orthorhombic OsSb2 (110)/trigonal SnS2 (0001) junction / r²SCAN+rVV10 / work of separation 0.311 J/m² / shortest distance across 2.86 Å / interface dipole -0.862 eV
trigonal SrMg2Sb2 (10-11)/tetragonal Ca4P2O (001) junction / r²SCAN+rVV10 / work of separation 1.07 J/m² / shortest distance across 2.56 Å / interface dipole 0.659 eV
tetragonal SrO2 (001)/cubic GaAs (100) junction / r²SCAN+rVV10 / work of separation 0.903 J/m² / shortest distance across 1.82 Å / interface dipole -1.34 eV
tetragonal BaZrN2 (001)/cubic Ge (110) junction, coincidence cell 2 / r²SCAN+rVV10 / work of separation 0.619 J/m² / shortest distance across 3.60 Å / interface dipole -2.73 eV
cubic ZrOS (100)/trigonal SrMg2Sb2 (0001) junction / r²SCAN+rVV10 / work of separation 1.63 J/m² / shortest distance across 1.93 Å / interface dipole -1.22 eV
Fddd TiGe2(111) on Pmmn Ag3Sn(100) / r²SCAN+rVV10 / work of separation 1.21 J/m² / shortest distance across 2.56 Å / contact potential -0.179 eV
cubic ThRh3 (111)/orthorhombic Ca2Ge (100) junction / r²SCAN+rVV10 (remark: this method failed a lab check: work of separation) / work of separation 2.15 J/m²
trigonal SrMg2Sb2 (0001)/orthorhombic SrHfO3 (010) junction / r²SCAN+rVV10 / work of separation 1.29 J/m² / shortest distance across 2.05 Å / interface dipole 1.40 eV
tetragonal Ba2PbO4 (001)/cubic AlAs (110) junction / r²SCAN+rVV10 / work of separation 0.953 J/m² / shortest distance across 1.71 Å / interface dipole -2.96 eV
P21/m Pt6Si5(001) on I41/amd NbBO4(100) / r²SCAN+rVV10 (remark: this method failed a lab check: work of separation) / work of separation 1.47 J/m²
cubic LaP (100)/cubic GaAs (110) junction / r²SCAN+rVV10 / work of separation 0.630 J/m² / shortest distance across 2.38 Å / interface dipole -0.758 eV
Tl (0001)/K-ended cubic perovskite-type KMgF3 (001) / r²SCAN+rVV10 (remark: this method failed a lab check: a work of adhesion's change between two substrates) / work of separation 0.250 J/m² / work of adhesion (at most twice the metal's surface energy) 0.254 J/m² / contact angle 117 degrees
tetragonal NbP (101)/cubic RbGeI3 (110) junction / r²SCAN+rVV10 (remark: this method failed a lab check: work of separation) / work of separation 0.841 J/m²
cubic Al (111)/hexagonal YCo5 (0001) junction / r²SCAN+rVV10 / work of separation 4.66 J/m² / shortest distance across 2.45 Å / contact potential -0.385 eV
P4/nmm ZrSiSe(001) on R3m Sb2TeSe2(0001) / r²SCAN+rVV10 (remark: this method failed a lab check: work of separation) / work of separation 0.339 J/m²
bilayer NbOI2 / r²SCAN+rVV10 / work of separation 0.249 J/m² / shear stiffness 17.4 GPa/nm / gap between the layers' outermost nuclei 2.84 Å
cubic LaS (100)/cubic MgO (100) junction / r²SCAN+rVV10 (remark: this method failed a lab check: work of separation) / work of separation 0.608 J/m²
cubic CoSi2 (110)/monoclinic Cu2GeSe3 (010) junction / r²SCAN+rVV10 (remark: this method failed a lab check: work of separation) / work of separation 1.90 J/m²
hexagonal Er (0001)/orthorhombic RuAl2 (001) junction / r²SCAN+rVV10 (remark: this method failed a lab check: work of separation) / work of separation 3.31 J/m²
hexagonal Ti2InN (0001)/hexagonal Ti3AlC2 (0001) junction / r²SCAN+rVV10 / work of separation 4.80 J/m² / shortest distance across 2.83 Å / contact potential 0.485 eV
tetragonal In (101)/hexagonal MnBi (10-10) junction, coincidence cell 2 / r²SCAN+rVV10 / work of separation 0.969 J/m² / shortest distance across 2.87 Å / contact potential -0.437 eV
cubic CaO (100)/rhombohedral GeTe (11-20) junction / r²SCAN+rVV10 / work of separation 0.493 J/m² / shortest distance across 1.84 Å / interface dipole -1.64 eV
Fm-3m NiSi2(110) on F-43m CdTe(110) / r²SCAN+rVV10 (remark: this method failed a lab check: work of separation) / work of separation 0.629 J/m²
tetragonal Co2B (101)/tetragonal Ni2B (101) junction / r²SCAN+rVV10 / work of separation 5.91 J/m² / shortest distance across 2.09 Å / contact potential -0.458 eV
cubic ZrN (100)/tetragonal BaTe2 (112) junction / r²SCAN+rVV10 (remark: this method failed a lab check: work of separation) / work of separation 1.10 J/m²
cubic VH2 (110)/tetragonal KN3 (001) junction / r²SCAN+rVV10 (remark: this method failed a lab check: work of separation) / work of separation 1.21 J/m²
Im-3m Mo(110) on C2/c Y2SiO5(11-1) / r²SCAN+rVV10 (remark: this method failed a lab check: work of separation) / work of separation 1.41 J/m²
cubic AlP (100)/orthorhombic NdScO3 (101) junction, coincidence cell 3 / r²SCAN+rVV10 / work of separation 2.20 J/m² / shortest distance across 1.81 Å / interface dipole 3.13 eV
cubic HfB12 (100)/cubic Cu (100) junction, coincidence cell 3 / r²SCAN+rVV10 / work of separation 3.55 J/m² / shortest distance across 2.12 Å / contact potential 0.0111 eV
tetragonal Cu2CdSiTe4 (001)/cubic Ge (100) junction / r²SCAN+rVV10 / work of separation 0.825 J/m² / shortest distance across 2.33 Å / interface dipole -0.355 eV
cubic SrZrO3 (100)/tetragonal HgCdTe2 (001) [zincblende (100)] junction / r²SCAN+rVV10 / work of separation 0.507 J/m² / shortest distance across 2.31 Å / interface dipole -1.41 eV
Fm-3m YSe(100) on Fm-3m HfN(100) / r²SCAN+rVV10 / work of separation 0.948 J/m² / shortest distance across 2.63 Å / contact potential 0.581 eV